DFT results

compound & symmetry & case & expt. & theory & result \\
\hline
α-TiCl3 & R-3 & neutral H interstitial, 32-atom cell & - & r2SCAN meta-GGA & density of states within about 0.4 eV of the Fermi level 0.332 states/eV per atom; spin polarisation near the Fermi level 97.69 %; net spin moment of the cell 7 μB; largest spin moment on one atom 0.758 μB \\
monoclinic ordered Hf0.5Ti0.5Si2 (001) surface & P2/c & 12.1 Å film & - & DFT (PBE) & density of states within about 0.2 eV of the Fermi level 0.474 states/eV per atom \\
palladium & - & (110) surface slab, about 8 Å thick & - & DFT (PBE) & density of states within about 0.2 eV of the Fermi level 2.431 states/eV per atom \\
B20 osmium monosilicide & - & neutral Si-on-Os antisite (Si_Os), 32-atom cell & undoped OsSi (cubic, P213): band gap = 0.34 eV & HSE06 hybrid DFT & theoretical widest gap near the Fermi level 0.615 eV; theoretical gap between filled and empty levels 0.000 eV \\